First-principles data

near-interfacial V_O in an amorphous HfO₂/InGa₃Zn₂O₈ bilayer, both layers amorphous, depth in a-HfO₂ = 2.0 Å, relative to interface 1 by HISS (remark: one site in one model; one charge is only metastable; includes a wider rearrangement of the stack; a lower structure may be missing; the same calculation in HSE06 missed its lab check) → thermodynamic transition level ε(+2/+1) relative to the valence band maximum of amorphous InGa₃Zn₂O₈ 5.98 eV, thermodynamic transition level ε(+2/0) relative to the valence band maximum of amorphous InGa₃Zn₂O₈ 5.39 eV
interstitial O near the interface of amorphous Al2O3 on amorphous InGa3Zn2O8, 2.9 Å into the amorphous Al2O3 from interface 2, bonded to 2 O at charge +2, bonded to 3 Al at charge -2 by r2SCAN (remark: one site in one model; a metastable level in HSE06; the glass itself may hold the carrier; the same calculation in HSE06 missed its lab check) → thermodynamic transition level ε(0/-1) relative to the valence band maximum of amorphous InGa₃Zn₂O₈ 1.24 eV, thermodynamic transition level ε(-1/-2) relative to the valence band maximum of amorphous InGa₃Zn₂O₈ 1.48 eV